Calculated properties

* HI adsorbate on Ni₂Al₃(101̄1), Al-terminated: rev-vdW-DF2 (remark: some starts fell apart, so it may be short-lived) shortest interfacial I–Al bond, adsorbate I to surface Al 2.92 Å, r(I–H) within the adsorbate 1.70 Å
* AlI3 adsorbed on Al-terminated γ-TiAl(110) precovered with 4.4 N(CH3)2 per nm², 1.37 nm² surface supercell: rev-vdW-DF2 (remark: the surface itself rearranges; the layer rearranges into a higher form than its reference, and a lower one may exist) shortest interfacial I–Al bond, adsorbate I to surface Al 3.05 Å, r_max(Al–I), adsorbate-internal bonds 2.58 Å